DFT results

Crystal	Space group	Case	Functional	Remark	Result
CsRb3Cd2Pb2	Pm	-	DFT-HSE06	-	E_f -0.19 eV per atom
Au4Y2Mg3(10-10) slab	#164	16.4 Å thick	DFT-HSE06	doubtful: the cells may differ in a second way, such as a distortion that only some of them made, so their differences needn't come from the stated change	WF 3.43 eV
triclinic W2La2O9	-	Mo-on-La substitution (Mo_La) (site 1 of 2), substituted fraction x = 1/4	DFT-HSE06	-	a-axis lattice constant 6.905 Å; b 7.442 Å; cell length c 7.492 Å; average nearest-neighbor distance at the 9-coordinate dopant site 2.611 Å; change in average atomic volume 1.238 %
La2AuSb4	P-4m2	neutral Au vacancy, 28-atom cell, from the pure elements	PET-OMat-S (machine-learned potential)	-	formation enthalpy 1.20 eV
Al2InBP4	#160	neutral interstitial O (O_i), simulation box of 32 atoms	GW (G₀W₀@r²SCAN)	-	calculated maximum bandgap in the neighbourhood of the Fermi energy 0.750 eV; calculated E_LUMO − E_HOMO 0.750 eV
K2PtBr4 (potassium tetrabromoplatinate(II))	#123	Te-on-Br substitution (Te_Br), substituted fraction x = 1/16	r²SCAN+D3(BJ)	doubtful: the result may have an error that comes from the set-up or the analysis	largest local spin magnetic moment μ_spin 0.332 μB
Sn6Rh4La	#121	Pb-on-Sn substitution (Pb_Sn) (site 1 of 2), substituted fraction x = 1/18	DFT-PBEsol	-	average DOS within approximately ±0.4 eV of the Fermi level 0.469 states/eV per atom
Y3Cu2In3	P31m	neutral In-on-Cu antisite, 24-atom cell	DFT-r2SCAN	-	average DOS within approximately ±0.4 eV of the Fermi level 0.553 states/eV per atom
SrSeO4 (strontium selenate)	#14	-	LAK	-	calculated smallest valence-to-conduction band gap at the same k-point 4.886 eV
SnZnCu2Se3Te	#8	In-on-Zn substitution (In_Zn), substituted fraction x = 1/4	DFT-HSE06	doubtful: it includes the strain energy of another functional's geometry	substitutional energy 0.96 eV
CaZnGa3	I-4m2	(100) surface, 8.3 Å film	TM	-	average DOS within approximately ±0.2 eV of the Fermi level 0.389 states/eV per atom
SnSc5Te5(1 0 0) slab	#12	12.2 Å thick	DFT-HSE06	doubtful: it includes the strain energy of another functional's geometry	surface formation energy 1.02 J m-2
CoIr(10-11) slab	#164	4.4 Å thick	HISS	-	calculated electronic band gap 0.00 eV
Bi4Cu3La3	#220	Sb-on-Bi substitution (Sb_Bi), substituted fraction x = 1/16	DFT-PBEsol	-	substitutional energy -0.42 eV
Y2MgF8(0 0 1) slab	#12	12.9 Å thick	TASK	-	ionisation energy 8.31 eV
Ni3Co4Fe3Mn2	#8	neutral Co-site vacancy (V_Co) (next to 5 Co, 4 Mn and 3 Ni), simulation box of 36 atoms	DFT-r2SCAN	-	average DOS within approximately ±0.4 eV of the Fermi level 0.776 states/eV per atom; spin polarisation near the Fermi level -53.25 %; cell spin magnetic moment 69.76 μB; largest local spin magnetic moment μ_spin 3.307 μB